| formula | symmetry | system | method | result |
|---|---|---|---|---|
| BeMgSe₂ | No. 122 | pair: Be Mg | PET-MAD, in a cluster expansion on structures that the potential relaxed and DFT didn't | critical temperature for disordering predicted by a machine-learned interatomic potential's cluster expansion 700 K; temperature at which the structure becomes fully disordered in a cluster expansion trained on machine-learning potential energies 730 K; cluster-expansion antisite content at 1000 K based on a machine-learning force field 49.9 %; ordering energy from an MLIP-based cluster expansion 21 meV/atom |
| ordered ZnTe₀.₂₅S₀.₇₅ | No. 31 | - | r2SCAN+rVV10 | shear modulus of elasticity 32 GPa; Young modulus 83 GPa |
| La₂SrO₄ | No. 62 | - | DFT (r2SCAN) | computed energy gap 3.71 eV |
| PbLiI₃ | No. 148 | ion: I, by: vacancy, directions: 1 | r2SCAN+rVV10 (on a learned potential's structures, which DFT didn't relax again where its forces were small, with any size correction from that potential's own relaxations) | E_m(V_I) along the lowest-barrier path 0.41 eV |
| BaGeN | No. 129 | - | DFT (r2SCAN) | computed energy gap 0.00 eV |
| ZnHgGe₂As₄ | No. 82 | - | r2SCAN+rVV10 | shear modulus of elasticity 37 GPa; Young modulus 93 GPa |
| La36TaW5O72 | P-1 | - | DFT (r2SCAN) | density 6.59 g/cm^3; energy relative to the most stable decomposition products 8 meV/atom; cohesive energy E_c 6.96 eV atom⁻¹; density of states at the Fermi level 0.22 per eV per atom |
| Mn2Fe | I4/mmm | - | DFT (r2SCAN) | largest local moment 3.52 μB; magnetic polarization J 0.00 T; Fermi-level spin polarization magnitude 0.00 % |
| BeCd₄S₅ | No. 82 | - | hybrid DFT (HSE06) | computed energy gap 2.60 eV |
| SO2F2 | P41212 | - | DD-RSH-CAM | computed excess of the smallest direct bandgap over the fundamental bandgap at the DD-RSH-CAM level 0.20 eV |
| In₂Ba₄Te₂Se₅ | No. 62 | - | r2SCAN+rVV10 | mean atomic volume 38.7 Å³ per atom |
| AlGeTe | No. 166 | - | r2SCAN+rVV10 | density 4.47 g/cm^3; energy relative to the most stable decomposition products -36 meV/atom; cohesive energy E_c 3.77 eV atom⁻¹ |